Computed values

[B2GP-PLYP-D3(BJ)//ωB97X-D3(BJ)] gas-phase DEA channel BF(NH₂) + e⁻ → BF + NH₂⁻ (remark: not checked against measurements): thermochemical threshold energy at 0 K = 2.79 eV
[B2GP-PLYP-D3(BJ)//ωB97X-D3(BJ)] the gas-phase dissociative ionization e⁻ + SiHFCl2 → SiHFCl⁺ + Cl + 2 e⁻ (remark: not checked against measurements): thermochemical threshold energy at 0 K = 12.80 eV
[r2SCAN-D4//ωB97X-D3(BJ)] gas-phase dissociative ionization e⁻ + WO2(NEtMe)2 → WO2(NEtMe) + NEtMe⁺ (rearranged) + 2 e⁻ (remark: not checked against measurements): thermochemical threshold energy at 0 K = 9.07 eV
[ωB97M-V//ωB97X-D3(BJ)] gas-phase dissociative ionization e⁻ + 1,3-C4F6 → C2F3⁺ + C2F3 + 2 e⁻, parent molecule: hexafluoro-1,3-butadiene (remark: a ground state's spin is unsure): thermochemical threshold energy at 0 K = 15.39 eV
[B2GP-PLYP-D3(BJ)//ωB97X-D3(BJ)] dissociative electron ionisation of an isolated SbHCl₂ molecule into SbHCl⁺, atomic chlorine and 2 outgoing electrons (remark: not checked against measurements): thermochemical threshold energy at 0 K = 11.68 eV
[PBE0-D3(BJ)//ωB97X-D3(BJ)] gas-phase dissociative ionization e⁻ + CuCl(NCMe) → Cu(NCMe)⁺ + Cl + 2 e⁻, NCMe: acetonitrile (remark: not checked against measurements): thermochemical threshold energy at 0 K = 10.62 eV
[ωB97M-V//ωB97X-D3(BJ)] ion-pair production of F⁻ and the loosely bound complex [SnH₂]⁺ from SnH₂F by electron impact in the gas phase (remark: not checked against measurements): thermochemical threshold energy at 0 K = 8.25 eV
[CCSD(T)//ωB97X-D3(BJ)] H⁺ fragment ion production via e⁻ + SeH(NH₂) → Se(NH₂) + H⁺ + 2e⁻ in the gas phase (remark: not checked against measurements): thermochemical threshold energy at 0 K = 16.44 eV